Computed values

Task: estimate the GGA-PBE result for WHfO4(010) surface [Cmmm] (14.0 Å film).
Answer: vacuum work function 3.5 eV

Task: estimate the r²SCAN+SOC result for ZrHf2C3(10-10) surface [P-3m1] (8.5 Å film).
Answer: vacuum work function 3.9 eV

Task: estimate the optB88-vdW result for a (001) thin film of AlPt2Mg (about 10 Å thick (on the ordered crystal's own axes), with Ag for the outermost Mg).
Answer: vacuum work function 4.8 eV

Q: What does GGA-PBE give for a (010) thin film of ZrSi (zirconium monosilicide) (about 8 Å thick, with C for the outermost Si)?
A: The vacuum work function is 2.9 eV.